Calculated properties

Formula; Case; Theory; Remark; Change in the electrostatic potential rise from the vacuum below to the vacuum above [mV]; out-of-plane 2D switchable polarisation (magnitude of ΔP_z/2) [pC/m]
antiparallel bilayer of H-WTe2 on HfS2 sliding from AbC AcA to AbC BaB stacking; stacking listed bottom to top, anions in uppercase, layers strained to a common in-plane lattice constant; optB86b-vdW; "not checked against measurements; rough, as the gap is nearly or fully closed"; -18.6; 0.082